Simulation summary

α-cristobalite SiO2(101) with 4.9 single silanols per nm², reaction O-Hf(OMe)3* + H2O + H2O → O-Hf(OH)(OMe)2* + MeOH + H2O (co-reactant's ligand exchange; following O-H* + Hf(OMe)4 → O-Hf(OMe)3* + MeOH; the grafted Hf is bonded to one O and one OH of the surface), 1.63 nm² cell
functional: HSE06-D3(BJ)//r²SCAN+rVV10
remark: not checked against measurements
co-adsorption energy of both molecules before reaction, negative if bound: -1.69 eV
reaction energy from separated reactants to separated products: 0.02 eV
reaction energy from separated reactants to adsorbed products, before desorption: -1.35 eV
energy required to desorb both gaseous products: 1.38 eV